Computed values

Si9C9F in P-3m1 / G0W0@r2SCAN / calculated G0W0 band gap: 2.71 eV
RbLi2Sc3O6 in R3m / G0W0@r2SCAN / calculated G0W0 band gap: 6.21 eV
U2B2O8(SeO3) in P-1 / G0W0@r2SCAN / calculated G0W0 band gap: 5.20 eV
LiAsTeO6 in P42nm / G0W0@r2SCAN / calculated G0W0 band gap: 3.35 eV
Ba3W2O9 in R-3c / G0W0@r2SCAN / calculated G0W0 band gap: 5.64 eV
NaInGe2N4 in Pc, against: water / G0W0@r2SCAN / calculated G0W0 band gap: 2.83 eV
RbLaSi2Te2O12 in C2 / G0W0@r2SCAN / calculated G0W0 band gap: 5.51 eV
double perovskite Ba2YBiO6 in Fm-3m, against: water / G0W0@r2SCAN / calculated G0W0 band gap: 4.42 eV